First-principles data

r2SCAN+rVV10 run on LaTi2Ge2 in No. 139 finished: volume = 20.7 Å³ per atom
r2SCAN+U run on MnV6O7 in No. 148 finished: volume = 10.2 Å³ per atom
DFT (r2SCAN) run on K2MoS3 in No. 150 finished: volume = 27.4 Å³ per atom
r2SCAN+U run on BaFeTeO6 in No. 20 finished: volume = 14.9 Å³ per atom